First-principles data

Q: What does HSE06 give for a neutral Al-on-As antisite (site 3 of 3) in In2Al5P4As3 (R3m) (42-atom cell)?
A: The calculated energy gap between occupied and unoccupied states is 0.000 eV.

Task: estimate the PBEsol+SOC result for a Ge-on-In substitution in Cu3Au-type Ni$_3$In (12.5% Ge-doped).
Answer: DOS within ~0.4 eV of E$_F$ 1.162 states/eV per atom, total spin magnetic moment of the cell 4.778 μB, maximum atom-resolved spin moment 0.224 μB and maximum on-site orbital magnetic moment (absolute value) 0.018 μB

Task: estimate the HSE06 result for a neutral vacant Ge site (5-fold site) in Ir$_5$Ge$_7$ (I4mm, no. 107) (36-site supercell, μ_Ge at the Ge-rich limit) (remark: doubtful: it includes the strain energy of another functional's geometry).
Answer: E$_f$ 2.50 eV

Q: What does HSE06 give for ScCuOS (P4/nmm, no. 129)?
A: The calculated minimum direct energy gap is 2.641 eV.

Task: estimate the r2SCAN result for Hf$_3$Ni$_2$Si$_3$Ge (Cm, no. 8).
Answer: avg. distance from Si to its 3 NNs 2.309 angstrom and avg. distance from Ge to its 3 NNs 2.368 angstrom

Task: estimate the r2SCAN result for a (1 1 0)-oriented ZrV$_2$Ru$_3$ surface (P4/mmm, no. 123) (slab thickness = 4.2 Å).
Answer: DOS within ~0.2 eV of E$_F$ 0.811 states/eV per atom

Q: What does r2SCAN give for a (11$\bar{2}$0)-oriented Sc$_2$GeTe surface (R3m, no. 160) (slab thickness = 5.9 Å)?
A: The E$_{vac}$ − E$_{VBM}$ is 3.88 eV.

Q: What does PBEsol give for NiCuAl$_3$ (R3m, no. 160) (remark: without LO-TO splitting)?
A: The maximum zone-center phonon frequency (no LO-TO splitting) is 352 cm-1.

Q: What does r2SCAN give for a Fe-on-Cr substitution in CrPd$_9$Ag$_2$ (P4/mmm, no. 123) (on 1 of 4 sublattice sites) (remark: not the ground state; doubtful: it includes the strain energy of another functional's geometry)?
A: The substitution energy is -0.04 eV.

Q: What does MACE-MPA-0 (machine-learned potential) give for a (1 0 0)-oriented PtNi$_2$ surface (C2/m, no. 12) (slab thickness = 11.6 Å)?
A: The surface energy γ is 2.28 J m-2.

Task: estimate the vdW-DF-cx result for a neutral Pt vacancy (4-fold site) in Ca2Pt3PdAl4 (P-4m2) (40-atom cell).
Answer: DOS within ~0.4 eV of E$_F$ 0.470 states/eV per atom

Task: estimate the HSE06 result for Ta$_2$NbP$_3$ (R32, no. 155).
Answer: calculated band gap 0.00 eV

Q: What does rev-vdW-DF2 give for a (1 1 0)-oriented Heusler ZrNi$_2$Ga surface (slab thickness = 6.4 Å) (remark: doubtful: it includes the strain energy of another functional's geometry)?
A: The surface energy γ is 1.78 J m-2.

Q: What does HSE06 give for a neutral H interstitial defect in Zr$_2$RuGe$_2$ (P4/mbm, no. 127) (calculated in a cell of 30 atoms)?
A: The DOS within ~0.4 eV of E$_F$ is 0.212 states/eV per atom.

Q: What does r2SCAN+D3(BJ) give for a (11$\bar{2}$0)-oriented In$_4$NP$_3$ surface (P3m1, no. 156) (slab thickness = 10.0 Å)?
A: The E$_{vac}$ − E$_{VBM}$ is 5.35 eV.

Task: estimate the r2SCAN result for a neutral Sc interstitial in Sc3Pt2Sn3 (P31m) (24-atom cell).
Answer: maximum host-atom displacement Δr$_{max}$ 0.291 angstrom

Task: estimate the LDA result for the (10-10) surface of NiCuSb2 (P-3m1) (14.0 Å film).
Answer: electron work function 4.66 eV

Q: What does HSE06 give for the (010) surface of CuCdAlS3 (Cm) (3.8 Å film)?
A: The calculated minimum direct energy gap is 2.978 eV.

Task: estimate the SG4 result for Sc$_6$ZnSb$_2$ (P$\bar{6}$2m, no. 189).
Answer: DOS within ~0.4 eV of E$_F$ 1.284 states/eV per atom

Task: estimate the r2SCAN+SOC result for ordered Hf$_{0.75}$Zr$_{0.25}$Ru (Pmmm, no. 47).
Answer: DOS within ~0.4 eV of E$_F$ 0.246 states/eV per atom

Q: What does PBEsol give for Zr$_6$C$_5$O (C2/m, no. 12)?
A: The formation enthalpy is -1.30 eV atom⁻¹.

Task: estimate the optB88-vdW result for Au substituting for Ta (site 1 of 2) in 6R-TaSe2 (R3m) (1 in 8) (remark: doubtful: it includes the strain energy of another functional's geometry).
Answer: substitution energy 3.18 eV

Q: What does HISS+SOC give for a (0 1 0)-oriented fergusonite lutetium orthoniobate surface (C2/c, no. 15) (slab thickness = 16.2 Å)?
A: The calculated minimum direct energy gap is 5.783 eV.

Task: estimate the BEEF-vdW result for Co$_5$IrPd$_6$ (Cm, no. 8) (near configuration) (remark: doubtful: it includes the strain energy of another functional's geometry).
Answer: energy change ΔE on forming the pair from isolated defects 0.089 eV

Task: estimate the SCAN+rVV10 result for Ti$_2$Rh$_6$B (Fm$\bar{3}$m, no. 225).
Answer: DOS within ~0.4 eV of E$_F$ 0.496 states/eV per atom

Task: estimate the DD-r2SCANH result for a Pd-on-Rh substitution in AgRhF$_4$ (Cmmm, no. 65) (12.5% Pd-doped).
Answer: calculated energy gap between occupied and unoccupied states 1.787 eV, total spin magnetic moment of the cell 1 μB and maximum atom-resolved spin moment 0.861 μB

Task: estimate the HSE06 result for Ba$_2$SrSi$_3$O$_9$ (R$\bar{3}$m, no. 166).
Answer: calculated band gap 5.82 eV

Q: What does PBEsol give for the (11$\bar{2}$0) facet of Dy$_2$O$_2$S (dysprosium oxysulfide) (P$\bar{3}$m1, no. 164) (slab thickness = 3.8 Å)?
A: The surface energy γ is 1.09 J m-2.

Task: estimate the LDA result for a neutral Mo vacancy (site 3 of 3) in WMo5N6 (R32) (48-atom cell, from the pure elements) (remark: doubtful: it includes the strain energy of another functional's geometry).
Answer: E$_f$ -0.09 eV

Q: What does HSEsol give for IrPdSi$_2$ (Pmc2$_1$, no. 26)?
A: The calculated band gap is 0.00 eV.

Task: estimate the r2SCAN result for Cl substituting for O in cubic antiperovskite Ca3GeO (Pm-3m) (1 in 8) (remark: doubtful: two programs disagree under PBEsol).
Answer: substitution energy 5.04 eV

Task: estimate the HSE06 result for a neutral Te antisite on the Hg site (site 3 of 3) in MgCd$_3$Hg$_3$Te$_7$ (Cm, no. 8) (supercell size: 42 atoms, reference: pure elements) (remark: doubtful: it includes the strain energy of another functional's geometry).
Answer: E$_f$ 1.97 eV